{"compound": "Al3NPAs", "space_group": "P3m1", "method": "GGA-PBEsol", "lowest ω_opt(Γ) (< 0 if imaginary) [cm-1]": 74.10}
{"compound": "Nb2Mo4IrPt", "space_group": "Pm", "method": "DFT-LDA", "lowest ω_opt(Γ) (< 0 if imaginary) [cm-1]": 71.85}